Computed values

According to HSE06 on r²SCAN+rVV10 geometries, La-substituted polar orthorhombic ZrO2 with La on 6.25% of cation sites, having compensating vacancies on 1.56% and uncompensated vacancies on 1.56% of its O sites (fully relaxed, one Zr30La2O62 SQS, uniform switching through the tetragonal P4_2/nmc structure) (remark: not checked against measurements; an electronic state is unsure) has a polarisation switching barrier of 45.8 meV per formula unit.

According to PBEsol, wurtzite-type GaN with lanthanum substituted on 16.7% of the cation sites ((0001) film biaxially strained by -2%, one Ga40La8N48 SQS, P reversal in 48 f.u., lowest path found, path unconstrained) (remark: not checked against measurements) has a polarisation switching barrier of 66.6 meV per formula unit.

At the r2SCAN level, polar orthorhombic (Pca21) Hf0.5Zr0.5O2 with Al on 3.12% of the cation sites, Y on 3.12% of the cation sites and compensating vacancies on 1.56% of the O sites (stress-free, one quasi-random Hf15Zr15AlYO63 cell, uniform polarization reversal through the tetragonal structure) (remark: not checked against measurements) shows a polarisation switching barrier of 39.4 meV per formula unit, a total energy change on polarization reversal with the dopant configuration frozen of 13.8 meV per formula unit and a half the switched polarization along c of 45.1 μC/cm².

According to r²SCAN+rVV10, wurtzite-type GaN with yttrium substituted on 16.7% of the cation sites ((0001) film biaxially strained by 0%, one Ga40Y8N48 SQS, P reversal in 48 f.u., lowest path found, path unconstrained) (remark: not checked against measurements) has a polarisation switching barrier of 95.3 meV per formula unit.

At the PBEsol level, aluminum- and yttrium-doped Pca2_1 Hf0.5Zr0.5O2 with the two dopants on 6.25% and 6.25% of the cation sites respectively and 3.12% of the O sites vacant for charge compensation (unstressed, one Hf14Zr14Al2Y2O62 SQS, uniform polarization inversion, SA-type oxygen displacement across the cation planes, Pbcm structure on the path) (remark: not checked against measurements) shows a polarisation switching barrier of 145.5 meV per formula unit, a total energy change on polarization reversal with the dopant configuration frozen of 7.5 meV per formula unit and a half the switched polarization along c of 76.4 μC/cm².

According to PBEsol, wurtzite GaN with B on 8.33% of the cation sites ((0001) film at +3% biaxial strain, one quasi-random Ga44B4N48 cell, lowest unconstrained path found for polarization reversal in 48 formula units) (remark: not checked against measurements) has a polarisation switching barrier of 93.2 meV per formula unit.

According to r²SCAN+rVV10, Pca2₁ Hf0.5Zr0.5O2 with 6.25% Si on the cation sites ((111)-oriented film at -1% epitaxial strain, biaxial, one Hf15Zr15Si2O64 special quasirandom structure, uniform switching through the Pbcm phase, oxygen ions passing through the cation planes) (remark: not checked against measurements) has a polarisation switching barrier of 172.4 meV per formula unit, a total energy change on polarization reversal with the dopant configuration frozen of -4.4 meV per formula unit, a half the switched polarization along c of 79.8 μC/cm² and a projection of the spontaneous electric polarisation onto the film normal of 47.3 μC/cm².

At the LDA level, Gd- and Nb-codoped o-ZrO2 (Pca2₁), Gd at 12.5% and Nb at 12.5% of the cation sublattice (fully relaxed, one Zr24Gd4Nb4O64 SQS, uniform switching through the tetragonal P4_2/nmc structure) (remark: not checked against measurements) shows a polarisation switching barrier of 21.2 meV per formula unit, a total energy change on polarization reversal with the dopant configuration frozen of -2.9 meV per formula unit and a half the switched polarization along c of 55.4 μC/cm².

According to r²SCAN+rVV10, polar orthorhombic (Pca21) HfO2 with Sc on 12.5% of the cation sites and F on 6.25% of the anion sites (stress-free, one quasi-random Hf28Sc4O60F4 cell, uniform polarization reversal with oxygen crossing the cation planes, through Pbcm) (remark: not checked against measurements) has a polarisation switching barrier of 145.7 meV per formula unit, a total energy change on polarization reversal with the dopant configuration frozen of -0.1 meV per formula unit and a half the switched polarization along c of 64.2 μC/cm².

According to r2SCAN, wurtzite-type Al0.67Sc0.33N with lanthanum substituted on 12.5% of the cation sites (0 GPa, one Al26Sc16La6N48 quasirandom supercell, lowest of the unconstrained ferroelectric switching paths found, 48 formula units) (remark: not checked against measurements) has a polarisation switching barrier of 34.2 meV per formula unit.

According to LDA, polar o-Hf0.5Zr0.5O2 with 3.12% of the cations replaced by Mg and 1.56% of the O sites left vacant as compensation (biaxially strained (-2%) (001) film, single Zr16Hf15MgO63 SQS, coherent polarization reversal through the tetragonal structure) (remark: not checked against measurements) has a polarisation switching barrier of 42.1 meV per formula unit, a total energy change on polarization reversal with the dopant configuration frozen of 11.9 meV per formula unit and a half the switched polarization along c of 56.8 μC/cm².

At the r²SCAN+rVV10 level, wurtzite AlN co-doped with Ca (4.17% of cation sites) and Hf (4.17% of cation sites) (0 GPa, one Al44Ca2Hf2N48 quasirandom supercell, lowest of the unconstrained ferroelectric switching paths found, 48 formula units) (remark: not checked against measurements) shows a polarisation switching barrier of 79.5 meV per formula unit.

According to PBEsol, polar o-ZrO2 with 9.38% of the cations replaced by Mn and 4.69% of the O sites left vacant as compensation (fully relaxed, one Zr29Mn3O61 SQS, uniform switching through the tetragonal P4_2/nmc structure) (remark: not checked against measurements; a more distorted form of the stress-free polar phase is lower; probably an upper bound; an electronic state is unsure; the tetragonal structure is no minimum here, so the path may pass by others) has a polarisation switching barrier of 15.1 meV per formula unit.

According to LDA, Pca2₁ Hf0.5Zr0.5O2 with 12.5% Ce on the cation sites (unstressed, one Hf14Zr14Ce4O64 SQS, uniform polarization inversion, SA-type oxygen displacement across the cation planes, Pbcm structure on the path) (remark: not checked against measurements) has a polarisation switching barrier of 146.7 meV per formula unit, a total energy change on polarization reversal with the dopant configuration frozen of 0.1 meV per formula unit and a half the switched polarization along c of 71.4 μC/cm².

At the HSE06 on r²SCAN+rVV10 geometries level, polar o-HfO2 with 6.25% of the cations replaced by Al and 1.56% of the O sites left vacant as compensation ((001) film, -1% biaxial strain, Hf30Al2O63 SQS cell, homogeneous polarization switching with polar and spacer layers interchanged) (remark: not checked against measurements) shows a polarisation switching barrier of 57.2 meV per formula unit.

At the HSE06 on r²SCAN+rVV10 geometries level, wurtzite Al0.75Sc0.25N with Y on 16.7% of the cation sites (stress-free, one quasi-random Al28Sc12Y8N48 cell, uniform polarization reversal through the layered hexagonal structure) (remark: not checked against measurements) shows a polarisation switching barrier of 112.8 meV per formula unit.

According to r²SCAN+rVV10, polar o-HfO2 with 3.12% of the cations replaced by Sr and 1.56% of the O sites left vacant as compensation (biaxially strained (0%) (111) film, single Hf31SrO63 SQS, coherent polarization reversal through the tetragonal structure) (remark: not checked against measurements; the tetragonal structure is distorted) has a polarisation switching barrier of 67.6 meV per formula unit, a total energy change on polarization reversal with the dopant configuration frozen of 31.0 meV per formula unit, a half the switched polarization along c of 49.3 μC/cm² and a projection of the spontaneous electric polarisation onto the film normal of 28.7 μC/cm².

At the r2SCAN level, polar o-Hf0.5Zr0.5O2 with 6.25% of the cations replaced by Gd and 1.56% of the O sites left vacant as compensation ((111) film biaxially strained by +3%, one Hf15Zr15Gd2O63 SQS, P reversal in 32 f.u., lowest path found, path unconstrained) (remark: not checked against measurements) shows a polarisation switching barrier of 9.9 meV per formula unit.

At the LDA level, wurtzite-type ZnO with beryllium substituted on 50% of the cation sites (stress-free, single Zn24Be24O48 special quasirandom structure, collective polarization reversal through the hexagonal-BN-like intermediate) (remark: not checked against measurements) shows a polarisation switching barrier of 240.0 meV per formula unit, a total energy change on polarization reversal with the dopant configuration frozen of -2.8 meV per formula unit and a half the switched polarization along c of 104.0 μC/cm².

According to r²SCAN+rVV10, polar o-ZrO2 with 3.12% of the cations replaced by Sr and 1.56% of the O sites left vacant as compensation ((111)-oriented film at +1% epitaxial strain, biaxial, one Zr31SrO63 special quasirandom structure, uniform switching through the Pbcm phase, oxygen ions passing through the cation planes) (remark: not checked against measurements) has a polarisation switching barrier of 134.4 meV per formula unit, a total energy change on polarization reversal with the dopant configuration frozen of 0.1 meV per formula unit, a half the switched polarization along c of 66.2 μC/cm² and a projection of the spontaneous electric polarisation onto the film normal of 38.1 μC/cm².

At the LDA level, gallium- and scandium-doped Pca2_1 ZrO2 with the two dopants on 3.12% and 3.12% of the cation sites respectively and 1.56% of the O sites vacant for charge compensation (fully relaxed, one Zr30GaScO63 SQS, uniform switching through the tetragonal P4_2/nmc structure) (remark: not checked against measurements) shows a polarisation switching barrier of 38.5 meV per formula unit, a total energy change on polarization reversal with the dopant configuration frozen of 32.6 meV per formula unit and a half the switched polarization along c of 49.5 μC/cm².

According to LDA, wurtzite AlN with compensating vacancies on 2.08% of the cation sites and compensating vacancies on 2.08% of the N sites (stress-free, Al47N47 cell, lowest unconstrained path found for polarization reversal in 48 formula units) (remark: not checked against measurements) has a polarisation switching barrier of 77.0 meV per formula unit.

At the LDA level, Pca2₁ ZrO2 with 9.38% Ti on the cation sites (0 GPa, one Zr29Ti3O64 quasirandom supercell, lowest of the unconstrained ferroelectric switching paths found, 32 formula units) (remark: not checked against measurements) shows a polarisation switching barrier of 21.6 meV per formula unit.

According to r²SCAN+rVV10, Pca2₁ Hf0.5Zr0.5O2 with 18.8% Ti on the cation sites (zero stress, single Hf13Zr13Ti6O64 SQS cell, homogeneous polarization switching with polar and spacer layers interchanged) (remark: not checked against measurements) has a polarisation switching barrier of 37.3 meV per formula unit, a total energy change on polarization reversal with the dopant configuration frozen of -7.5 meV per formula unit and a half the switched polarization along c of 47.1 μC/cm².